Simulation summary

Zr2CaTeO8 (Cmmm); HSE06; enthalpy of formation: -2.65 eV/atom